Task: estimate the LAK on r²SCAN geometries result for a Zn atom (bonded to 4 O; 2.83 Å from the defect) at interstitial H (charge -1; as a hydroxyl; nearest metals Zn at 2.2 Å, Ga at 2.2 Å, Ga at 2.6 Å, Zn at 2.8 Å and In at 3.1 Å) in non-crystalline InGaZnO4 (remark: such values missed their lab check; a learned potential made the glass; metals trap two of the electrons, and in HSE06 such forms are almost never as stable as charge +1; includes a lasting rearrangement of the glass).
Answer: quadrupole coupling C_Q of ⁶⁷Zn 29.4 MHz